DFT results

With r²SCAN, we obtain for self-trapped holes (a peroxide at charge +2) in amorphous Ga-Zn oxide (Ga:Zn = 1:5) (remark: a learned potential made the glass; not checked against measurements, and a related check on crystals missed) a standard deviation of the (+2/0) charge transition level across sites at the top of the valence band of 0.13 eV and a s.d. across sites at the valence band maximum of the transition energy level ε(+2/0), with the VBM as the energy zero of 0.13 eV.